| compound | space group | case | functional | remark | result |
|---|---|---|---|---|---|
| second intermediate in the aqueous cleavage of the Ge-Ge bond of GeH2F-GeH3 (a cluster model of germanium) by HF2⁻ | - | 3 further explicit waters, etchant at 1 mol/L, associative path; at this point: with the bond broken and a new group on the center | B3LYP-D4/C-PCM | - | Ge–Ge distance to the leaving group 4.585 Å |
| RhAl | Pm-3m | free-standing 3.13 nm thick (100) film, 21 atomic layers, both faces Al-terminated, 300 K, current along [010] | PBEsol on rescaled r2SCAN geometries | not checked against measurements | ballistic conductance normalised to width 22.7 G₀/nm; ballistic Landauer conductance per cross-sectional area G/A 0.563 ×10¹⁵ S/m²; area-normalized ballistic conductance relative to bulk 1.17; relative conductivity σ/σ_bulk (constant-τ approximation, same τ for both) 0.877; proportion of the ballistic conductance G_bal in the spin channel with the higher transmission 50 % |
| amorphous Hf₄₁Si₁₁N₄₈ with one Hf atom replaced by Mo | - | site-averaged | r2SCAN | not checked against measurements; a learned potential made the glass; the electronic state varies in some hops; sites were chosen for an easy hop of the host's atom | migration barrier into a neighboring Hf vacancy 1.47 eV |
| monoclinic Rh₂Al₉ | P2₁/c | - | optB88-vdW//rev-vdW-DF2 | - | enthalpy of formation at 298 K (harmonic approximation) -0.521 eV per atom |